First-principles data

Q: What does PBEsol+DMFT give for CoAs2 (space group P21/c)?
A: The maximum long-time d-shell magnetic moment in the paramagnetic phase is 0.000 μB and the largest equal-time local magnetic moment of any d shell is 1.349 μB.

Q: What does LDA give for In<sub>2</sub>Al<sub>3</sub>P<sub>4</sub>As (space group R3m) (remark: doubtful: it includes the strain energy of another functional's geometry)?
A: The E<sub>form</sub> is -0.39 eV/atom.

Q: What does M06-2X give for Ba<sub>3</sub>TiSe<sub>5</sub> (space group I4/mcm) (in the Ba<sub>3</sub>SiSe<sub>5</sub> lattice)?
A: The calculated smallest valence-to-conduction band gap at the same k-point is 3.865 eV.

Task: estimate the r2SCAN result for InBiTe<sub>2</sub> (space group R3m).
Answer: CBM effective mass 0.23 mₑ

Task: estimate the PBEsol result for Ca<sub>3</sub>NF<sub>3</sub> (space group Pm-3m).
Answer: lowest optical-branch frequency at the BZ center (negative for an imaginary mode) 138.9 cm⁻¹, mean high-frequency relative permittivity 3.442, direction-averaged lattice contribution to the thermal conductivity at 300 K 11.71 W/m-K, lattice thermal conductivity (κ<sub>xx</sub> + κ<sub>yy</sub> + κ<sub>zz</sub>)/3 at 300 K with one isotope per element 11.79 W/m-K, direction-averaged n(0) 1.855 and extraordinary minus ordinary refractive index 0.000

Task: estimate the r2SCAN result for B<sub>4</sub>PAsSb<sub>2</sub> (space group Amm2) ((010) in-plane biaxial strain of +0.75%).
Answer: strain energy per atom 1.650 meV atom⁻¹ and mean in-plane stress (negative in compression) 2.356 GPa

Q: What does r2SCAN+rVV10 give for Pb<sub>3</sub>S<sub>2</sub>Se (space group C2/c) ((001) in-plane biaxial strain of -2.4%)?
A: The volume is 26.5 Å³/atom.

Task: estimate the PBEsol result for Tl<sub>2</sub>NaIrF<sub>6</sub> (space group Fm-3m) (remark: without LO-TO splitting).
Answer: highest Γ-point phonon frequency 557 cm⁻¹